First-principles data

| compound | symmetry | system | functional | remark | result |
|---|---|---|---|---|---|
| PdAu$_{8}$ | - | (110) slab, approximately 12 Å thick, {100} in cubic notation | r2SCAN | doubtful | mean density of states in a window of roughly ±0.2 eV centred on E$_{F}$ 0.261 states/eV per atom |
| L12 VPd$_{3}$ | - | (1 1 1) face, 11.1-Å-thick slab | BEEF-vdW | - | mean density of states in a window of roughly ±0.2 eV centred on E$_{F}$ 1.184 states/eV per atom; spin polarisation of the electronic states near the Fermi level 59.99 %; largest on-site spin moment 1.900 μB |
| LiTiTe$_{2}$ | P$\bar{3}$m1 | (10$\bar{1}$0) face, 10.1-Å-thick slab | LDA | - | mean density of states in a window of roughly ±0.2 eV centred on E$_{F}$ 0.698 states/eV per atom; spin polarisation of the electronic states near the Fermi level 12.72 %; largest on-site spin moment 0.714 μB |
| WCu4Al3 | - | (110) film, about 8 Å thick | optB86b-vdW | - | mean density of states in a window of roughly ±0.2 eV centred on E$_{F}$ 0.250 states/eV per atom |